Simulation summary

Compound  Space group  Functional  Result
C2OF6  C2, No. 5  optB86b-vdW  volume 12.2 Å³/atom
ZnMn3Te4  P4/nmm, No. 129  HSE06  computed least direct gap 1.45 eV; computed band gap with spin-orbit coupling 1.27 eV
Cu2CoScO5  P2_1, No. 4  r2SCAN+U  computed least direct gap 0.46 eV
K7Ti7SbTe13  P1, No. 1  r2SCAN  volume 30.6 Å³/atom
TaGa2  Cmmm, No. 65  the learned potential PET-MAD, at its own relaxed structure and not DFT's  volume in a learned potential, at its own relaxed structure 16.04 Å³ per atom; formation energy in a learned potential, at its own relaxed structures -0.186 eV per atom; energy above rivals in a learned potential, at its own relaxed structures 97 meV per atom
ScIrSb  F-43m  r2SCAN  magnetic moment 0.00 μB/atom
TaReB  P-62m, No. 189  r2SCAN  bulk modulus 329 GPa
ZnNiZrO5  P-1, No. 2  r2SCAN+U  computed band gap 1.28 eV
YAuRu2O6  Aea2, No. 41  r2SCAN  volume 12.6 Å³/atom
Bi2SnS5  R-3m  r2SCAN+rVV10  density 5.82 g/cm³; energy above competing phases 124 meV/atom; cohesive energy 3.35 eV/atom
PtSeO5  P2_1/c, No. 14  r2SCAN+rVV10  density 8.00 g/cm³; energy above competing phases 152 meV/atom; cohesive energy 3.78 eV/atom
Na2Cd2ZrO5  P-1, No. 2  HSE06  volume 12.8 Å³/atom